{"compound": "hexagonal Al7Cu2Ag5", "space_group": "P-6m2", "system": "silicon-on-aluminum substitution (site 1 of 4), 3.57% Si", "method": "LDA", "density of states within about 0.4 eV of the Fermi energy [states/eV per atom]": 0.275}
{"compound": "tetragonal PuOBr(100) surface", "space_group": "P4/nmm", "system": "4.0 Å film", "method": "PBEsol+U", "largest single-site spin moment (m_max) [μ_B]": 4.213}
{"compound": "orthorhombic Be2PN3", "space_group": "Cmc21", "system": "arsenic-on-nitrogen substitution (next to 3 Be and 1 P), 1 in 18", "method": "HSE06", "lattice parameter a [Å]": 8.596, "cell parameter along the b axis [Å]": 4.957, "unit cell dimension c [Å]": 4.625, "average bond length at the dopant site (4 nearest neighbors) [Å]": 2.035, "relative change in volume per atom [%]": 6.007}
{"compound": "Au3Hf2", "system": "slab model of the (110) surface, about 7 Å thick", "method": "r2SCAN", "WF [eV]": 4.39}
{"compound": "cubic InRhRuTi(110) surface", "space_group": "F-43m", "system": "4.4 Å film", "method": "r2SCAN", "surface energy σ [J m-2]": 1.83}
{"compound": "orthorhombic Al2SrBa(110) surface", "space_group": "Cmcm", "system": "8.8 Å film", "method": "HSEsol", "calculated energy gap [eV]": 0.00}
{"compound": "tetragonal Cu2Ag3", "space_group": "P4/nmm", "method": "r2SCAN", "density of states within about 0.2 eV of the Fermi energy [states/eV per atom]": 0.269}
{"compound": "TaIrAl", "space_group": "P-62m", "system": "neutral Ta-on-Al antisite, 27-atom cell", "method": "PBEsol", "density of states within about 0.4 eV of the Fermi energy [states/eV per atom]": 0.496}